Computed values

## Ni₃Al (Pm3̄m), chemical (antisite) disorder, Bragg–Williams order parameter 0.00, with 1 for perfect order and 0 for complete disorder, initialized ferromagnetically
DFT-PBEsol results
typical Al–Al nearest-neighbor distance: 2.59 angstrom
typical shortest Al–Ni distance for each Al atom: 2.39 angstrom
typical Ni–Ni nearest-neighbor distance: 2.44 angstrom

## Sc2Al (P63/mmc), antisite disorder, long-range order parameter 0.01, where 1 is ordered and 0 random
DFT-PBEsol results
remark: the lattice partly rebuilt itself on relaxing; a cell changed shape, which a film might not allow
typical Al–Al nearest-neighbor distance: 2.71 angstrom
typical shortest Al–Sc distance for each Al atom: 2.85 angstrom
typical Sc–Sc nearest-neighbor distance: 2.99 angstrom